Simulation summary

We ran r2SCAN on MgHf4Zn in P4/mmm and found that its interband imaginary permittivity ε″ at 3 eV is 19 and its interband imaginary permittivity ε″ at 5 eV is 6.4.
When Cs₆Br₂ClF₃ in #12 is calculated with r2SCAN+rVV10, the effective hole mass parallel to b is 1.9 mₑ and the hole effective mass at 8° from the c axis is 31 mₑ.